monoclinic InGa2SbAs2 (Cm) / r²SCAN (remark: without LO-TO splitting) / maximum zone-center phonon frequency (no LO-TO splitting): 256 cm^-1
monoclinic La3GdY4Bi4 (C2/m) / GGA-PBEsol / calculated density: 8.324 g/cc / mean nearest-neighbour distance: 3.139 Å / cell parameter a: 6.311 Å / b: 17.69 Å / length of lattice vector c: 6.308 Å / β angle of the conventional unit cell: 90.43 °
hexagonal Ti2RhPtGa2 (P-6m2) / r²SCAN / density of states within about 0.2 eV of the Fermi energy: 0.574 states/eV per atom / unscreened plasma energy averaged over polarisation directions: 5.078 eV / ab-plane unscreened plasma frequency: 3.885 eV / free-carrier plasma energy in the c direction: 6.868 eV / (ρλ)_avg over directions: 9.795 10⁻¹⁶ Ω m² / ρ0λ within the basal plane: 17.00 10⁻¹⁶ Ω m²
cubic MgHfIrAl (F-43m) / GGA-PBEsol / density of states within about 0.2 eV of the Fermi energy: 0.210 states/eV per atom / average band velocity magnitude at EF: 3.132 10⁵ m/s / VRH shear modulus G: 52.66 GPa / Young's modulus (Voigt–Reuss–Hill average): 140.6 GPa / c11: 166.5 GPa / c12: 130.2 GPa
tetragonal GaAl2P2Sb (I-4m2), at p = 2 GPa / r²SCAN / relative volume change: -2.482 %
AlN / r²SCANh / computed smallest direct gap: 5.711 eV; vs observed: band gap = 6.1 eV (wurtzite, 0 K)
RbKNa4H6 (C2/m) / r²SCAN+D4 / average ε∞: 2.748 / zero-frequency electronic refractive index (directional average): 1.658
Sn3SiGe4 (Cm), at 2 GPa / PET-OMAD-S (machine-learned potential) (remark: without LO-TO splitting) / maximum zone-center phonon frequency (no LO-TO splitting): 341 cm^-1
orthorhombic Ru2AuAl3 (Cmmm) / vdW-DF3-opt1 / density of states within about 0.2 eV of the Fermi energy: 0.212 states/eV per atom
orthorhombic Ag5Li (Pmmm), lattice fixed to that of Ag5Cu / AM05 / density of states within about 0.2 eV of the Fermi energy: 0.264 states/eV per atom
monoclinic LiCuGa2Se3S (Cm) / DD-r²SCANH / computed band gap: 1.9 eV
monoclinic Cd2Mg4SOTe4 (C2) / AK13 / electron effective mass: 0.33 m_e
TaVC (P31m) / r²SCAN / phonon-induced electrical resistivity parallel to the basal plane at 300 K: 38.88 μΩ·cm / phonon-limited resistivity along the c axis at 300 K: 29.59 μΩ·cm / EPC constant λ: 0.275 / electron mean free path at 300 K: 5.932 nm
monoclinic Rb6Cl2IBr3 (C2) / r²SCAN / average ε∞: 2.403 / zero-frequency electronic refractive index (directional average): 1.550
hexagonal Mo3WN4 (P-6m2), uniaxial strain ∥ [11-20]: -1.6% / MGGAC / density of states within about 0.2 eV of the Fermi energy: 0.499 states/eV per atom
orthorhombic In3AlAs2Sb2 (Cmm2), uniaxial strain ∥ [010]: -1% / CAM-B3LYP / computed band gap: 2.8 eV
tetragonal LuCoPO (P4/nmm), (001)-plane biaxial strain: +0.75% / LDA / density of states within about 0.2 eV of the Fermi energy: 0.395 states/eV per atom / DOS spin polarization near EF: -3.67 % / largest local magnetic moment (spin contribution): 0.401 μ_B
hexagonal MnGa2 (P6/mmm) / HISS / density of states within about 0.4 eV of the Fermi energy: 0.288 states/eV per atom / frequency of the highest optical mode at Γ in the computed cell: 227.1 cm^-1 / largest local magnetic moment (spin contribution): 4.619 μ_B
LiCuInAlTe4 (I-4), +2% uniaxial strain along [110] / GGA-PBEsol (remark: doubtful) / average ε∞: 9.107 / zero-frequency electronic refractive index (directional average): 3.018
cubic Sr2WAlO6 (Fm-3m) / r²SCAN / density of states within about 0.4 eV of the Fermi energy: 0.427 states/eV per atom / frequency of the highest optical mode at Γ in the computed cell: 862.3 cm^-1
Ag2Zn (Fmmm) / r²SCAN / computed band gap: 0.0 eV
rhombohedral RbPt2Se3 (R-3m) / LDA / V/N: 25 Å³/atom
K2LaBiSe4 (P2/m) / evGW0@r²SCAN / computed band gap: 2.8 eV
ScZr2N (Cmmm) / LDA / heat of formation: -1.1 eV per atom
WO3 (Pm-3m), +4.5% shear strain between [001] and [110] / HISS+SOC / computed band gap: 2.1 eV; vs observed: unstrained WO3 (P21/c): band gap = 2.7 eV (indirect)
CsInS2 (C2/c), on the lattice of CsGaS2 / r²SCAN / frequency of the lowest Γ-point optical mode (negative values denote imaginary frequencies): 43.29 cm^-1 / average ε∞: 3.866 / zero-frequency electronic refractive index (directional average): 1.966
orthorhombic Na2Li4PSb (Pmm2) / GGA-PBEsol / frequency of the lowest Γ-point optical mode (negative values denote imaginary frequencies): 78.50 cm^-1
rhombohedral Rb3Ag3Sb2 (R-3m) / r²SCAN / frequency of the lowest Γ-point optical mode (negative values denote imaginary frequencies): 40.89 cm^-1
rhombohedral Na2SrGeCl6 (R3) / HSE (remark: doubtful: it includes the strain energy of another functional's geometry) / heat of formation: -1.8 eV per atom
trigonal Zr2PtS6 (P-3m1), uniaxial strain ∥ [1-100]: +3% / HSE06+D3 / computed smallest direct gap: 1.962 eV / E(ε) − E(0): 8.582 meV per atom / longitudinal stress in uniaxial tension (+) or compression (−): 4.373 GPa
NbRh3 (Pm-3m) / LDA+SOC / density of states within about 0.2 eV of the Fermi energy: 0.577 states/eV per atom
Sc3PdGa2 (P4/mmm) / PET-OMat-S (machine-learned potential) / bulk modulus: 85 GPa